Simulation summary

orthorhombic Sr3Al2N4 (space group Pnna) by r2SCAN meta-GGA => net magnetic moment 0.00 μB/atom
ZnO, Ag interstitial (Ag_i) by the study of a defect (r2SCAN, against HSE06's band edges) => defect's formation energy in mid-gap, under the growth that favours it 3.11 eV, interstitial's formation energy in mid-gap, from its element 3.11 eV
rhombohedral Sn3Sb4 (space group R-3m) by r2SCAN+rVV10 => formation energy 0.01 eV/atom
Hf3Te (space group I-4), (110) surface by r2SCAN meta-GGA => surface energy 0.80 J/m2
monoclinic CsZr2Cl9 (space group P2/c) by r2SCAN+rVV10 => calculated least direct gap 3.91 eV
orthorhombic LiCuFeO4 (space group Imma) by r2SCAN meta-GGA => formation energy -1.34 eV/atom
SrMg4Zn (space group Pmma) by r2SCAN meta-GGA => shear modulus 18 GPa, Young's modulus 46 GPa
ThNi5Si3 (space group Cmcm), (010) surface, no spin by r2SCAN meta-GGA => work function 3.87 eV
tetragonal NaHf4N5 (space group I4/m) by r2SCAN meta-GGA => net magnetic moment 0.00 μB/atom
NaTl-type LiZn (space group Fd-3m), (111) surface by DFT (PBEsol) => surface energy 0.81 J/m2
tetragonal ScInS3 (001) (space group I41/amd) by r2SCAN+rVV10 => ionization energy 6.09 eV
alpha-Fe2SiO4 by r2SCAN+rVV10 => bulk modulus 145 GPa; vs experimental value: bulk modulus = 136.7 GPa (298 K, isothermal)
monoclinic HfZr2C2 (131) (space group C2/c) by r2SCAN meta-GGA => work function 3.50 eV
triclinic TmMoO4 (space group P-1) by r2SCAN meta-GGA => shear modulus 61 GPa, Young's modulus 155 GPa
CaAl2Si2-type BaMg2As2 (space group P-3m1) by HSE06 hybrid DFT => calculated least direct gap 2.16 eV
rhombohedral YSb3Te6 (10-17) (space group R3m) by r2SCAN+rVV10 => surface energy 0.49 J/m2
triclinic Cu8Zn7Mo12O48 (space group P1) by r2SCAN meta-GGA => shear modulus 29 GPa, Young's modulus 78 GPa
tetragonal Ga2GeSe (space group I-42d) by HSE06 hybrid DFT => calculated least direct gap 1.27 eV
Li6AuIn (space group R-3m) by r2SCAN+rVV10 => elongation of the equilibrium shape 1.08, flatness of the equilibrium shape 1, mean surface energy of the equilibrium shape 0.684 J/m², formation energy of a 5 nm particle -0.213 eV per atom, sphericity of the equilibrium shape 0.95
tetragonal KCdAs (space group P4/nmm) by r2SCAN+rVV10 => shear modulus 18 GPa, Young's modulus 46 GPa
L21 Fe2TiGa (311) by r2SCAN meta-GGA => adsorption energy of O by r2SCAN -2.098 eV
orthorhombic BaRh2Ge4S6 (010) (space group Pbca) by r2SCAN meta-GGA => ionization energy 2.36 eV
monoclinic AgZnPO4 (space group P21/c) by r2SCAN meta-GGA => calculated band gap 2.26 eV
rhombohedral La3Pd4 (4-3-11) (space group R-3) by DFT (PBEsol) => work function 3.08 eV